DFT results

MACE-MPA-0 (machine-learned potential) predicts that ordered Zr0.6Ti0.4N [No. 12] has a formation enthalpy of -1.7 eV per atom. GGA-PBEsol gives the Fe-Pt-Ni compound Fe2Pt3Ni3 [No. 47] a formation enthalpy of -0.2 eV per atom. r²SCAN predicts that SiC [P63/mmc] (remark: doubtful) has a formation enthalpy of 0.5 eV per atom. As measured, SiC (3C, F-43m) has a formation enthalpy of -62.7 kJ/mol (298 K). PBE+U gives lead vanadium oxide (Pb3V4O13) [No. 160] a formation enthalpy of -2.1 eV per atom. r²SCAN+rVV10 predicts that WPt2Te6 [C2/m] (remark: doubtful: it includes the strain energy of another functional's geometry) has a formation enthalpy of -0.1 eV per atom. GGA-PBEsol gives BaSrTa2O6 [P4/mmm] a formation enthalpy of -3.0 eV per atom. PET-MAD-S 1.6 (machine-learned potential) predicts that La5N4As [No. 12] has a formation enthalpy of -1.6 eV per atom. GGA-PBEsol predicts that In2AlSb2As [No. 156] has a formation enthalpy of -0.1 eV per atom. PET-OMat-S (machine-learned potential) predicts that palladium nickel titanium silicide (PdNi3Ti2Si2) [No. 25] has a formation enthalpy of -0.6 eV per atom. GGA-PBEsol gives silver tantalum niobium oxide (Ag2TaNbO6) [No. 146] (remark: doubtful: it includes the strain energy of another functional's geometry) a formation enthalpy of -2.0 eV per atom. LAK predicts that VTiCN [No. 8] (remark: doubtful: it includes the strain energy of another functional's geometry) has a formation enthalpy of -1.1 eV per atom. r²SCAN gives yttrium scandium oxide (YScO3) [No. 155] a formation enthalpy of -3.8 eV per atom. r²SCAN+rVV10 predicts that lanthanum iridium silicide (LaIr3Si2) [No. 191] has a formation enthalpy of -1.0 eV per atom. r²SCAN predicts that Pb4C3Ge [No. 115] has a formation enthalpy of 1.2 eV per atom. GGA-PBE gives ordered Zr0.5Ti0.5N [No. 123] (remark: doubtful: it includes the strain energy of another functional's geometry) a formation enthalpy of -1.7 eV per atom. MACE-MPA-0+D3(BJ) (machine-learned potential) predicts that ZnAl2HfO6 [P-3m1] has a formation enthalpy of -2.9 eV per atom.